Computed values

## monoclinic HfO₂, complex formed by Sr incorporated on the Hf sublattice and Ta incorporated on the Hf sublattice, lowest-energy configuration for each charge state
r2SCAN meta-GGA results
remark: not checked against measurements
V_rel (q = 0): 9.9 Å^3

## amorphous In-Ga-O with In:Ga = 1:2, Ga atom (bonded to 4 O; 2.78 Å from the defect) at interstitial H (charge -1; as H on metal; nearest metals Ga at 1.6 Å, In at 2.1 Å, Ga at 2.8 Å, Ga at 2.8 Å and Ga at 2.8 Å)
HSE06 on r2SCAN geometries results
remark: such values missed their lab check; a learned potential made the glass; usually not the lowest form at this charge
⁷¹Ga quadrupolar coupling constant C_Q: -10.3 MHz